the aqueous cleavage of the Si-Ge bond of SiF3-Ge(SiH3)3 (a cluster model of SiGe) by F⁻, 3 further explicit waters, etchant at 1 mol/L, associative path by PBE0-D3(BJ)/SMD//B3LYP-D4 (remark: this method missed its lab check) → Gibbs energy of the first intermediate relative to the separated reactants (adduct, 25 °C) -20.4 kJ/mol, Gibbs energy of the second transition state relative to the separated reactants (Si-O forms, 25 °C) 1.0 kJ/mol, Gibbs energy of the second intermediate relative to the separated reactants (adduct, 25 °C) -11.5 kJ/mol, Gibbs energy of the third transition state relative to the separated reactants (Si-Ge breaks, 25 °C) 0.4 kJ/mol, Gibbs energy of the third intermediate relative to the separated reactants (with the bond broken and a new group on the center, 25 °C) -15.9 kJ/mol, Gibbs energy of the fourth intermediate relative to the separated reactants (with the bond broken and a new group on the center, 25 °C) -12.6 kJ/mol